Simulation summary

Q: What does PBEsol on r²SCAN+rVV10 geometries give for a substrate-free HfO2 film 5 cation layers thick, cut parallel to the (211) plane of the antipolar Pbca crystal (indexed on a 10.0 × 5.2 × 5.0 Å cell, with 4 H2O taken up on each face per 89 Å² cell) (remark: the same calculation in r2SCAN+rVV10 missed its lab check)?
A: The surface energy (mean of both faces, relative to the crystal and free H2O at 0 K) is 0.30 J/m2 and the energy change from the bare film (per H2O taken up, negative if favorable) is -1.387 eV.

Task: estimate the PBEsol on r²SCAN+rVV10 geometries result for a free-standing (100) slab of polar orthorhombic (Pca21) ZrO2 with 6 cation layers (polar axis c, with 1 × (O replaced by 2 F) on each face per 26 Å² cell) (remark: not checked against measurements).
Answer: surface energy (mean of both faces, relative to the crystal and free HF and H2O at 0 K) -0.05 J/m2, energy relative to the bulk monoclinic (P21/c) phase and free HF and H2O at 0 K 39.6 meV per cation, energy of the crystal that it was cut from relative to the bulk monoclinic (P21/c) phase 52.3 meV per cation, energy change from the bare film (per O replaced by 2 F, taking up HF and giving off H2O, negative if favorable) -2.416 eV and magnitude of the difference between its faces' vacuum levels 0.00 eV

Task: estimate the LDA on r²SCAN+rVV10 geometries result for a free-standing (010) slab of polar orthorhombic (Pca21) Hf0.5Zr0.5O2 with 6 cation layers (polar axis c, Hf and Zr in alternate planes, with 2 × (O replaced by NH) on each face per 27 Å² cell) (remark: not checked against measurements).
Answer: surface energy (mean of both faces, relative to the crystal and free NH3 and H2O at 0 K) 2.94 J/m2, energy relative to the bulk monoclinic (P21/c) phase and free NH3 and H2O at 0 K 854.3 meV per cation, energy of the crystal that it was cut from relative to the bulk monoclinic (P21/c) phase 43.3 meV per cation and energy change from the bare film (per O replaced by NH, taking up NH3 and giving off H2O, negative if favorable) 0.755 eV